First-principles data

Sc3GeS2 [Immm] by r²SCAN => energy of formation -1.8 eV per atom
ScSeS [C2/m] by r²SCAN => energy of formation -1.7 eV per atom
monoclinic NiV3O8 [C2] by r2SCAN+U => energy of formation -2.1 eV per atom
tetragonal FeMoO4Cl [P4/nmm] by r2SCAN+U+rVV10 => energy of formation -1.7 eV per atom
tetragonal RbCaAs [P4/nmm] by r2SCAN+rVV10 => energy of formation -1.0 eV per atom
rhodonite (CaMn4Si5O15) by r2SCAN+U => energy of formation -2.8 eV per atom
cubic AuCr2Se4 [Fd-3m] by r²SCAN => energy of formation -0.6 eV per atom
trigonal CsVMo2O8 [P-3m1] by r2SCAN+U => energy of formation -2.2 eV per atom
triclinic Sr(HSeO3)2 (strontium hydrogen selenite) [P-1] by r2SCAN+rVV10 => energy of formation -1.5 eV per atom
Sc3SbTe3 [I4132] by r2SCAN+rVV10 => energy of formation -1.3 eV per atom
Ca(AsF6)2 [P-4m2] by r2SCAN+rVV10 => energy of formation -2.7 eV per atom
SrSnF6 [Fm-3m] by r²SCAN => energy of formation -3.3 eV per atom
ZrSi2O6 [C2/c] by r²SCAN => energy of formation -3.2 eV per atom
tetragonal strontium titanium trioxide by r²SCAN => energy of formation -3.5 eV per atom [measured: SrTiO3 (cubic, Pm-3m): formation enthalpy -1670.7 kJ/mol (298 K)]
monoclinic Sr2VN3 [C2/c] by r²SCAN => energy of formation -1.4 eV per atom
monoclinic NaYP2O7 (sodium yttrium diphosphate) [P21] by r²SCAN => energy of formation -2.9 eV per atom
rhombohedral Cs3Ho2Br9 [R-3c] by r2SCAN+rVV10 => energy of formation -2.2 eV per atom
cubic Mn (elemental manganese) [I-43m] by r²SCAN => energy of formation 0.1 eV per atom [measured: Mn (β, P4332): formation enthalpy 2 kJ/mol (298 K)]
triclinic SrCo2(PO4)2 [P-1] by r2SCAN+U => energy of formation -2.5 eV per atom
tetragonal LuB2C2 [P4/mbm] by r²SCAN => energy of formation -0.5 eV per atom
triclinic LiFe(PO4)(OH) (lithium iron phosphate hydroxide) [P-1] by r2SCAN+U => energy of formation -2.1 eV per atom
LaTaO4 [C2/c] by r²SCAN => energy of formation -3.5 eV per atom
GaAlN2 [P3m1] by r²SCAN => energy of formation -1.1 eV per atom
monoclinic Na4SnO3 [Cc] by r²SCAN => energy of formation -1.5 eV per atom